| Formula | Space group | Case | Theory | Remark | Result |
|---|---|---|---|---|---|
| reaction Mo((CH3)3CN)2Cl2* + AlH3* → Mo((CH3)3CN)2Cl* + AlH3Cl* on Mo(110) | - | - | r2SCAN+rVV10//rev-vdW-DF2 | this method puts whole depositions too far uphill; a bond is so stretched that an adsorbate may be little more than its pieces | reaction energy (each species adsorbed separately) 0.31 eV |
| Sn in place of one Si atom 3.1 Å below the Si-terminated PtSi(011) surface | - | axes b < a < c | BEEF-vdW on rescaled rev-vdW-DF2 geometries | the same calculation in rev-vdW-DF2 missed its lab check on pure metals | substitution energy (Sn taken from solid α-Sn, Si returned to solid Si) 0.89 eV; segregation energy (from the like site 5.1 Å deep, negative if this site is favored) -0.04 eV |
| aqueous reaction Si(OH)2NH(SiH2NH)2 (ring cluster model of silicon nitride) + HF2⁻ with Si–N cleavage at Si(OH)2-NH | - | 1 M etchant, 3 more waters treated explicitly, associative channel | PBE0-D3(BJ)/SMD//B3LYP-D4 | this method missed its lab check | Gibbs energy of the reactant complex relative to the separated reactants (25 °C) 11.8 kJ/mol; Gibbs energy of the first transition state relative to the separated reactants (Si-F forms, 25 °C) 64.5 kJ/mol; Gibbs energy of the intermediate relative to the separated reactants (adduct, 25 °C) 10.0 kJ/mol; Gibbs energy of the second transition state relative to the separated reactants (Si-N breaks, 25 °C) 11.3 kJ/mol; Gibbs energy of the product complex relative to the separated reactants (25 °C) -36.6 kJ/mol |
| gas-phase dissociative electron attachment e⁻ + BH2(NHtBu) → BH(NHtBu) + H⁻ | - | - | PBE0-D3(BJ)//ωB97X-D3(BJ) | not checked against measurements | thermochemical threshold energy at 0 K 3.71 eV |
| initially bare AlN(10-10), after adsorbing 6.5 F per nm² | - | reaction HF(g) → F(surface) + 1/2 H2(g), 0.93 nm² cell | HSE06//r2SCAN+rVV10 | not checked against measurements; a rebuilt layer, which a real surface needn't reach | mean reaction energy (from zero up to this coverage) -1.35 eV |
| AlN (wurtzite), Be content 25% and Si content 25% of cation sites | - | zero stress, one Al24Be12Si12N48 special quasirandom structure (SQS), single-domain | hybrid DFT (HSE06) | not checked against measurements | piezoelectric constant e33 1.13 C/m²; piezoelectric constant e31 -0.34 C/m²; piezoelectric constant e15 -0.16 C/m²; piezoelectric constant e31,f of a clamped film -0.62 C/m² |
| step with initial state cyclo[CCCCH(O)CH]* and final state CCHCH(O)CC* on Ru (10-15) | - | - | r2SCAN+rVV10//rev-vdW-DF2 | the same calculation in rev-vdW-DF2 missed its lab check | activation barrier from the adsorbed reactant 0.70 eV |
| Cu2As | P4/nmm | monocrystalline, zero surface specularity, mean over crystallographic orientations | RPBE + a Boltzmann size-effect model | not checked against measurements; its bulk resistivity comes from a calculation that missed its lab check | thin-film resistivity at 295 K (5 nm thick) 27.8 μΩ cm; thin-film resistivity at 295 K (10 nm thick) 22.5 μΩ cm; thin-film resistivity at 295 K (20 nm thick) 19.8 μΩ cm; thin-film resistivity at 295 K (50 nm thick) 18.3 μΩ cm |
| surface vacancy V_Al on Al/Cu-terminated CuAl(20-1) (C2/m phase) | - | ideal cut, cell with β = 125° | DFT (r2SCAN) | not checked against measurements; a lower form of the defect may exist; another, rearranged cut of this plane is lower; this ideal face wouldn't be stable in equilibrium | effective formation energy (against the bulk, stoichiometric crystal at 300 °C) 1.01 eV |
| the reaction CH2NH2* → CH2* + NH2* on Si-terminated IrSi(011) (axes b < a < c) | - | - | RPBE//rev-vdW-DF2 | - | activation barrier from the adsorbed reactant 0.70 eV |
| *AlHBr2 → *AlHBr + *Br on Al3Ti(110) (Al-terminated) | - | - | r2SCAN+rVV10//rev-vdW-DF2 | the same calculation in rev-vdW-DF2 missed its lab check; the top lies below the separated reactants or products | activation barrier from the adsorbed reactant 0.30 eV; energy of the transition state relative to the gas-phase reactant -1.99 eV |
| the reaction CH3* → CH2* + H* on Si-terminated C54-TiSi2(111) | - | - | harmonic transition-state theory on r2SCAN+rVV10//rev-vdW-DF2 | the same calculation in rev-vdW-DF2 missed its lab check on barriers | log10 of the forward rate constant in s⁻¹ (200 °C) 4.3; log10 of the forward rate constant in s⁻¹ (300 °C) 5.7; log10 of the forward rate constant in s⁻¹ (400 °C) 6.8; log10 of the backward rate constant in s⁻¹ (300 °C, per site at unit coverages) 8.8 |
| amorphous HfO2 surface with an OH density of 6.7 nm⁻² | - | reaction O-H* + Ru(EtCp)(dmpd) → O-Ru(EtCp)* + Hdmpd (Ru(EtCp)(dmpd) = (2,4-dimethylpentadienyl)(ethylcyclopentadienyl)ruthenium), supercell area of 1.19 nm² | rev-vdW-DF2//r2SCAN+rVV10 | r2SCAN+rVV10 missed its lab check on barriers; one patch of a glass that a learned potential made | activation barrier (from the adsorbed state) 1.26 eV; transition-state energy (relative to the separated reactants) 0.11 eV |
| hydrogen-terminated Si(110) surface | - | reaction GeH4(g) + H* → GeH3* + H2(g) (exchange with a surface group; the molecule's Ge atom gives one of its own H atoms to the leaving group, and takes the surface's) at a surface Si atom, surface supercell of 1.25 nm² | ωB97M-V//r2SCAN+rVV10 | not checked against measurements | adsorption energy before reaction (negative if bound) -0.19 eV; reaction energy (from the separated reactants to the separated products) -0.18 eV; reaction energy (from the separated reactants to the adsorbed products, before desorption) -0.23 eV; desorption energy of the gaseous product 0.05 eV |
| ScCu2 | I4/mmm | - | DFT (r2SCAN) | - | lattice constant a 3.269 Å; lattice constant c 8.328 Å |
| Al(C2H5)F/NiAl(110) with mixed Al/Ni termination | - | - | rev-vdW-DF2 | - | Al-F bond length within the adsorbate 1.82 Å |
| the gas-phase ion-pair formation e⁻ + AuMe(C2H4) → Au(C2H4)⁺ + CH3⁻ + e⁻ | - | - | CCSD(T)//ωB97X-D3(BJ) | not checked against measurements | thermochemical threshold energy at 0 K 10.06 eV |
| the reaction CO2* → CO* + O* on Rh(111) precovered with 9.9 CO per nm² | - | 1.01 nm² cell | harmonic transition-state theory on RPBE//rev-vdW-DF2 | the barrier may be too high, as the path starts above the reactants' lowest state | log10 of the backward rate constant in s⁻¹ (300 °C, per site at unit coverages) 3.4; log10 of the reaction probability per collision from the gas (300 °C, if the layer doesn't block it) -24.1 |
| a (111) superlattice of perovskite SrTiO3 and LaAlO3 | - | 2 and 2 cation planes in turn, stress-free, space group P1, pseudocubic axes a ≤ b ≤ c | DFT (LDA) | not checked against measurements; functionals give different space groups; the cell is polar, so this may be a frozen ferroelectric's response; omits the quantum motion that keeps real SrTiO3 non-polar | ionic polarization from formal charges 4.2 μC/cm² |
| SiBr2 adsorbed on Si-terminated NbSi2(10-12) | - | - | optB88-vdW//rev-vdW-DF2 | the same calculation in rev-vdW-DF2 missed its lab check on binding energies | harmonic free energy of adsorption at 10 Pa (200 °C) -0.70 eV; harmonic free energy of adsorption at 10 Pa (300 °C) -0.44 eV; harmonic free energy of adsorption at 10 Pa (400 °C) -0.18 eV |
| gas-phase reaction InMe2(hfac) → InMe2 + hfac | - | hfac: hexafluoroacetylacetonato | a collision-limit estimate on ωB97M-V//PBE0-D3(BJ) | not checked against measurements | log10 of an upper bound on the high-pressure rate constant in s⁻¹ (200 °C) -27.2; log10 of an upper bound on the high-pressure rate constant in s⁻¹ (300 °C) -18.8; log10 of an upper bound on the high-pressure rate constant in s⁻¹ (400 °C) -13.0 |
| freestanding ZrO2 membrane with (111) faces and 5 cation layers, derived from the polar oIII polymorph (Pca2_1) | - | P ∥ c, 2 × (O → 2 F) per face, 46 Å² cell | r2SCAN+rVV10 | not checked against measurements; it may have no barrier to the lower form; only metastable | mean bond length of F bound to 1 cation (at the polarization's positive face) 1.91 Å; mean Bader charge of F bound to 1 cation (at the polarization's positive face) -0.68 e; mean bond length of F bound to 2 cations (at the polarization's positive face) 2.14 Å; mean Bader charge of F bound to 2 cations (at the polarization's positive face) -0.77 e; mean bond length of F bound to 3 cations (at the polarization's positive face) 2.32 Å; mean Bader charge of F bound to 3 cations (at the polarization's positive face) -0.78 e |
| P21/c HfO2 with 12.5% of the cations replaced by Sc and 12.5% by Ta | - | fully relaxed, single Hf24Sc4Ta4O64 SQS | DFT (LDA) | - | mean static permittivity (at fixed strain) 18.4; lowest principal static permittivity (at fixed strain) 14.9; middle principal static permittivity (at fixed strain) 19.1; highest principal static permittivity (at fixed strain) 21.2 |
| a-InGaZnO4 (low density, 5.24 g/cc) | - | Ga atom (with a share of the trapped electrons; neighbours O at 1.89, 1.97 and 2.03 Å; nearest metal Zn at 2.46 Å; 2.71 Å from the defect) at interstitial H (charge -1; as a hydroxyl; nearest metals In at 2.6 Å, In at 2.6 Å, Ga at 2.7 Å, Ga at 2.8 Å and In at 2.8 Å) | r2SCAN ΔSCF | not checked against measurements; a learned potential made the glass; metals trap two of the electrons, and in HSE06 such forms are almost never as stable as charge +1; without the cell's charged background, about 0.2 eV higher per unit of positive charge | core-level Ga 2p binding-energy shift (relative to its element's mean in the defect-free film) -0.41 eV |
| gas-phase reaction ZrCpBr3 → ZrCpBr2 + Br | - | - | ωB97M(2)//PBE0-D3(BJ) | not checked against measurements | bond dissociation enthalpy at 298 K 392.7 kJ/mol |
| rutile TiO2 with 1 Dy for Ti and 1 interstitial H in 8 formula units | - | lowest arrangement found, stress-free, space group P1, the ideal rutile cell's axes a ≤ b | DFT (PBEsol) | not checked against measurements; undoped rutile TiO2 comes out much too soft; includes local shifts around the defects | mean polar displacement of Ti along a 0.084 Å; mean polar displacement of Ti along b 0.054 Å; mean polar displacement of Ti along c 0.014 Å |
| gaseous P(OH)3 | - | name: trihydroxyphosphine | r2SCAN-D4//ωB97X-D3(BJ) | not checked against measurements | vertical ionization energy 9.57 eV; adiabatic ionization energy 8.55 eV; adiabatic electron affinity (the anion is in loosely held pieces) 0.25 eV; anion vertical detachment energy (the anion is in loosely held pieces) 1.13 eV |
| the reactant complex of the gas-phase reaction Ru(C2H5)Cp(CO)2 + HOSiH2OSiH2OH → Ru(OSiH2OSiH2OH)Cp(CO)2 + C2H6 | - | singlet; second reactant: a molecular model of a pair of neighbouring silanols; surface modeled: silica | PW6B95-D3(BJ)//ωB97X-D3(BJ) | not checked against measurements | enthalpy at 298 K relative to the separated reactants -28.1 kJ/mol |
| GeTe | R3m | polar rhombohedral structure, in tension along [0001], other stresses relaxed | DFT (r2SCAN) | - | transverse strain (along [2-1-10], at 8.8% tensile strain) -1.3 %; transverse strain (along [2-1-10], at 10% tensile strain) -1.5 %; transverse strain (along [2-1-10], at 11% tensile strain) -1.6 %; transverse strain (along [2-1-10], at 12.5% tensile strain) -1.8 %; transverse strain (along [2-1-10], at 15% tensile strain) -2.2 % |
| a 4-layer stack of H-MoTe2 in AbA BcB CbC AcA stacking | - | sites lettered from the bottom, anions in capitals | rev-vdW-DF2 | not checked against measurements | calculated band gap 0.82 eV |
| rutile TiO2 with 1 Mg for Ti and 1 O vacancy in 8 formula units | - | lowest arrangement found, (001) film at 0% biaxial strain, space group Cm, the ideal rutile cell's axes a ≤ b | DFT (PBEsol) | not checked against measurements; undoped rutile TiO2 comes out much too soft; includes local shifts around the defects | mean polar displacement of Ti along a 0.001 Å; mean polar displacement of Ti along b 0.001 Å; mean polar displacement of Ti along c 0.099 Å |
| interstitial Y atom in amorphous hydrogenated silicon nitride, a-SiN:H, containing 20 at.% H | - | midgap Fermi level | HSE06 on r2SCAN geometries | not checked against measurements; the glass is a bond-switching model | most stable charge state 1 e |